DFT results

SevenNet-0 (machine-learned potential) predicts that BaCaY4O8 (barium calcium yttrium oxide) (F-43m) has a speed of sound (shear waves, polycrystal) of 2.722 km s⁻¹ and a Debye temperature ΘD from the average sound velocity of 352.8 K.

DFT-LDA gives CuGeAsSe (R3m) an electronic density of states near the Fermi level (within about 0.2 eV) of 0.170 states/eV per atom and an average Fermi velocity of 4.258 10⁵ m/s.